Simulation summary

crystal  space group  system  method  remark  result
monoclinic germanium ditelluride  P21/c  keeping the SiTe2 lattice  HSE06+D3(BJ)  -  calculated direct gap Eg,dir 1.140 eV
VPtS2Se2  Pm  -  PBEsol+DMFT  -  maximum long-time d-shell magnetic moment in the paramagnetic phase 1.045 μ_B; highest instantaneous on-site magnetic moment of the d electrons 1.966 μ_B; mass enhancement m*/m 2.640
Na3Ca3Sb2Bi  P-62m  -  hybrid DFT (HSE06)  -  calculated direct gap Eg,dir 1.161 eV; harmonic average of the effective mass of holes over crystal directions 0.282 m_0
tetragonal SrPbSn2O6  I-42m  (100) biaxial strain, ε = +3%  hybrid DFT (HSE06)  doubtful: two programs disagree under PBEsol  strain energy Es 20.69 meV atom⁻¹